{"compound": "ordered Mg0.25Cd0.75S", "space_group": "P-43m", "method": "DFT (r2SCAN)", "formation energy [eV per atom]": -1.02}
{"compound": "Sb2N5F11", "space_group": "C2/c", "method": "G0W0 with spin-orbit coupling", "calculated band gap [eV]": 8.63}